DFT results

LuY2LaO6 (P3m1), biaxially strained by -1.5% in the (0001) plane; r2SCAN meta-GGA; εs: 20
Ga2ZnV (P4/mmm); MS2; calculated E_gap: 0.0 eV